amorphous SiO2 with 4.1 OH per nm², etch step (*O)2SiF2 + Cl2(g) → (*O)SiClF2 + *OCl (Cl2 breaking the Si-O back bond; once the site has reacted with 1 HF), at the Si that starts bonded to F at 1.57, F at 1.58, O at 1.61 and O at 1.61 Å, whose 1.61 Å bond breaks, 1.45 nm² cell by rev-vdW-DF2//r2SCAN+rVV10 (remark: r2SCAN+rVV10 missed its lab check on barriers; a lower path may exist; one patch of a glass that a learned potential made; one site of one small amorphous model; the surface is metastable, as it has a lower form) → barrier height ΔE‡ above the adsorbed pre-reaction complex 2.66 eV, E(TS) − E(separated reactants) 2.32 eV, ΔE‡_rev 1.41 eV, overall barrier height (largest energy of any state relative to any preceding state) 2.66 eV
a-InGaZnO₄ (cooling rate 270 K/ps), Zn atom (neighbours O at 1.94, 2.02, 2.05, 2.15 and 2.19 Å; nearest metal Ga at 2.75 Å), non-defective cell, melt-quench realization 8 by LAK ΔSCF on r2SCAN geometries (remark: not checked against measurements; a learned potential made the glass) → ΔBE(Zn 2p) relative to the Zn mean in the defect-free film -0.20 eV
reaction Ru(CH2CHCHCH2)(PhEt)* + O* → Ru(CH2CHCHCH)(PhEt)* + OH* on Ru(0001), PhEt: ethylbenzene by optB88-vdW//rev-vdW-DF2 (remark: this method puts whole depositions too far uphill) → reaction energy for separately adsorbed reactants and products -0.16 eV